Calculated properties

* O at the coincidence interface of Cu(111) with two sheets of 2H-MoS2, interfacial solute density of one atom per 1.04 nm², 19:12 surface cells in coincidence at 6.6°, MoS2 side strained by -0.2% and -0.2%: r2SCAN+rVV10 (remark: not checked against measurements; an idealized interface, with no sites tried inside the MoS2; includes a transfer of charge that parted faces wouldn't have) free-surface segregation energy from an interstitial site in bulk Cu (negative if bound), solute on the MoS2 fracture surface -0.58 eV